According to PBEsol on r2SCAN geometries, Bi migration by the vacancy mechanism in VN (P-6m2) (on V's site, paired with a vacancy of V) (remark: the same calculation in r2SCAN missed its lab check; a structure wasn't relaxed in its final electronic state) has a Q at fixed vacancy concentration of 2.07 eV.